compound & symmetry & case & functional & result \\
\hline
Ca2N2F & C2/c, monoclinic & (001)-plane biaxial strain: +2% & r2SCAN-L & density of electronic states g(E) within roughly 0.2 eV on either side of the Fermi level 0.285 states/eV per atom \\
Sr2Ag & Pnnm, orthorhombic & - & AM05 & density of electronic states g(E) within roughly 0.2 eV on either side of the Fermi level 0.592 states/eV per atom \\
Pt2B & Pnnm, orthorhombic & - & HSE06 & density of electronic states g(E) within roughly 0.2 eV on either side of the Fermi level 0.181 states/eV per atom \\
AgCu5 & P4/mmm, tetragonal & pressure: 10 GPa & r2SCAN+D3(BJ) & density of electronic states g(E) within roughly 0.2 eV on either side of the Fermi level 0.272 states/eV per atom \\
Ta4CO & C2/m, monoclinic & - & HSE06 & density of electronic states g(E) within roughly 0.2 eV on either side of the Fermi level 0.344 states/eV per atom \\
RuAl3 & Cmcm, orthorhombic & in the NiAl3 lattice & BLYP & density of electronic states g(E) within roughly 0.2 eV on either side of the Fermi level 0.393 states/eV per atom \\
Au3CuAg2 & C2/m, monoclinic & uniaxial [010] strain of +3% & HSE12s+SOC & density of electronic states g(E) within roughly 0.2 eV on either side of the Fermi level 0.217 states/eV per atom; energy relative to the unstrained structure 1.910 meV atom⁻¹; axial stress under uniaxial loading (tensile positive) 0.638 GPa \\
PdAgO2 & P63/mmc, hexagonal & - & LDA (VWN) & density of electronic states g(E) within roughly 0.2 eV on either side of the Fermi level 0.736 states/eV per atom \\